## HfWTi₂O₈ (hafnium tungsten titanium oxide) (space group C222), biaxially strained by +2% in the (001) plane
PBEsol results
net magnetic moment μ: 0.13 μB/atom

## LiMnPO4 (space group R-3)
PBE results
remark: not the ground state
net magnetic moment μ: 0.71 μB/atom

## NiO (nickel(II) oxide), two-dimensional (2D) nanosheet, uniaxially strained in-plane by +1.6%, normal to a shortest lattice vector
revPBE results
net magnetic moment μ: 0.60 μB/atom

## Pd-Ni-Zn compound Pd₂NiZn (space group Pmm2)
LDA results
net magnetic moment μ: 0.07 μB/atom

## CsTiBr₃ (cesium titanium bromide) (space group P6₃/mmc), biaxially strained by +3% in the (0001) plane
r2SCAN results
remark: doubtful: the k-mesh, or the interpolation on it, may be too coarse
net magnetic moment μ: 0.28 μB/atom

## V₂Cl₃Br₃, two-dimensional (2D) nanosheet, lattice fixed to that of Ti₂Cl₃Br₃
PBEsol+U results
net magnetic moment μ: 0.50 μB/atom

## KCrH3 (space group Pm-3m)
PBE results
net magnetic moment μ: 0.80 μB/atom

## Mn (manganese) (space group Im3̄m)
PBE results
remark: not the ground state
net magnetic moment μ: 0.84 μB/atom

## CaCrF₄ (calcium chromium fluoride) (space group I4/mcm), opposite spins on successive (101) layers
PBEsol results
net magnetic moment μ: 0.00 μB/atom

## Cr₂SSe (space group P4mm)
rev-vdW-DF2 results
remark: doubtful
net magnetic moment μ: 0.16 μB/atom

## Gd₂HfO₅ (gadolinium hafnium oxide) (space group Cmcm)
PBE+U results
net magnetic moment μ: 0.00 μB/atom

## LaSb₂FeO₆ (space group R3)
HSE03 results
net magnetic moment μ: 0.50 μB/atom

## VNbSe₄ (vanadium niobium selenide) (space group P6̄m2), biaxially strained by +1.6% in the (0001) plane
LDA results
net magnetic moment μ: 0.14 μB/atom

## ilmenite-type manganese metastannate, biaxially strained by -0.75% in the (0001) plane
LDA results
net magnetic moment μ: 0.00 μB/atom

## Fe₅CoSe₆ (iron cobalt selenide) (space group P3̄m1), +0.75% [112̄0] uniaxial strain
PBE results
net magnetic moment μ: 1.06 μB/atom

## Co₂SiGe (space group P4/mmm)
PBEsol results
net magnetic moment μ: 0.30 μB/atom

## MnFeAs (manganese iron arsenide) (space group P4/nmm), +1.5% [110] uniaxial strain
LAK results
net magnetic moment μ: 0.00 μB/atom

## rhombohedral FeF3 (space group R-3c)
r2SCAN results
net magnetic moment μ: 0.00 μB/atom

## spinel zinc chromite
LDA+U results
remark: not the ground state
net magnetic moment μ: 0.86 μB/atom

## GdRhC₂ (gadolinium rhodium carbide) (space group P4₁)
PBE+U results
net magnetic moment μ: 1.77 μB/atom

## HfNbTi₂O₈ (hafnium niobium titanium oxide) (space group Cmm2), +1% [100] uniaxial strain
PBEsol results
net magnetic moment μ: 0.06 μB/atom

## CoZn5O6 (space group Cm)
PBE results
remark: not the ground state
net magnetic moment μ: 0.25 μB/atom

## CuZn₃O₄ (copper zinc oxide) (space group C2/m), biaxially strained by -0.5% in the (001) plane
PBE results
net magnetic moment μ: 0.12 μB/atom

## Cs2TlFeF6 (space group Fm-3m)
r2SCAN results
net magnetic moment μ: 0.00 μB/atom